## Al<sub>5</sub>Pt<sub>4</sub>Rh [P4/m, tetragonal], neutral interstitial nitrogen atom, calculated in a cell of 30 atoms
r2SCAN results
mean density of states in a window of roughly ±0.4 eV centred on E<sub>F</sub>: 0.271 states/eV per atom

## Au<sub>4</sub>Pd<sub>3</sub>Y [Immm, orthorhombic]
r2SCAN results
lattice parameter a: 3.985 Å
cell parameter along the b axis: 4.149 Å
c lattice constant: 16.84 Å
ρ<sub>calc</sub>: 14.27 g/cm³
mean nearest-neighbour (NN) spacing: 2.862 Å
minimum distance between any two atoms: 2.847 Å